Calculated properties

W$_8$NbMo [P$\bar{1}$], biaxially strained by -1.5% in the (001) plane; DFT-PBEsol (remark: doubtful); DOS within ~0.2 eV of E$_F$ 0.462 states/eV per atom
Rb$_2$SrIn [P4/mmm]; DFT (LDA) (remark: doubtful); DOS within ~0.2 eV of E$_F$ 1.290 states/eV per atom; Fermi velocity averaged over the Fermi surface 2.502 10⁵ m/s
MoCu$_3$ [Pm$\bar{3}$m], in the MoZn$_3$ lattice; AM05; DOS within ~0.2 eV of E$_F$ 1.766 states/eV per atom; Fermi velocity averaged over the Fermi surface 1.684 10⁵ m/s; spin polarisation near the Fermi level -46.16 %; largest on-site spin moment 0.933 μB
Ru$_2$Cu [I4/mmm]; HISS; DOS within ~0.2 eV of E$_F$ 0.502 states/eV per atom; Fermi velocity averaged over the Fermi surface 6.528 10⁵ m/s
Zr$_2$InMg [P4/mmm], in the Zr$_2$InAl lattice; DFT-HSE06; DOS within ~0.2 eV of E$_F$ 0.721 states/eV per atom; Fermi velocity averaged over the Fermi surface 3.820 10⁵ m/s
IrPt$_3$Rh$_4$ [R$\bar{3}$m], under 1.5 GPa; HSE03; DOS within ~0.2 eV of E$_F$ 1.246 states/eV per atom
LaCu [R$\bar{3}$m], in the SrCu lattice; MS1; DOS within ~0.2 eV of E$_F$ 0.950 states/eV per atom
MgLa$_2$InN [P4/mmm]; DFT-r2SCAN; DOS within ~0.2 eV of E$_F$ 0.268 states/eV per atom; directionally averaged bare plasma frequency 2.078 eV; in-plane Drude plasma frequency 2.008 eV; orientation-averaged ρλ product 49.19 10⁻¹⁶ Ω m²; product of resistivity and electron mean free path in the ab plane 49.49 10⁻¹⁶ Ω m²; product of resistivity and electron mean free path along the c direction 48.62 10⁻¹⁶ Ω m²
CoRu$_3$Ni$_4$ [P4/mmm]; DFT-PBEsol; DOS within ~0.2 eV of E$_F$ 1.490 states/eV per atom; spin polarisation near the Fermi level -24.66 %; isotropic shear modulus μ (Hill approximation) 124.4 GPa; E$_{Hill}$ 323.4 GPa; elastic constant C$_{11}$ 420.6 GPa; elastic constant C$_{12}$ 194.2 GPa
La$_3$CuGe$_3$ [Imm2], biaxially strained by -1% in the (001) plane; DFT-r2SCAN; DOS within ~0.2 eV of E$_F$ 0.766 states/eV per atom; strain energy per atom 2.103 meV per atom; half-trace of the in-plane stress tensor (compression negative) -1.424 GPa
V6IrAl [Pm-3]; DFT-PBEsol; DOS within ~0.2 eV of E$_F$ 0.936 states/eV per atom; isotropic shear modulus μ (Hill approximation) 101.4 GPa; E$_{Hill}$ 263.0 GPa; elastic constant C$_{11}$ 383.2 GPa; elastic constant C$_{12}$ 132.4 GPa; elastic constant C$_{44}$ 87.88 GPa
LaIrAs [I41md], +2% biaxial strain in the (100) plane; vdW-DF-C09; DOS within ~0.2 eV of E$_F$ 0.586 states/eV per atom